DFT results

Crystal & Case & Theory & C vibrational frequency (lowest of three modes, frozen lattice) [cm-1] & Middle of the three vibrational frequencies of C (host atoms fixed) [cm-1] & Highest of three vibrational eigenfrequencies with only the C atom free to move [cm-1] \\
\hline
subsurface carbon occupying an interstitial position in Rh(100) & C areal density 1.7 nm⁻², energetically preferred site in the top 2.15 Å of the solid & rev-vdW-DF2 & 551 & 564 & 567 \\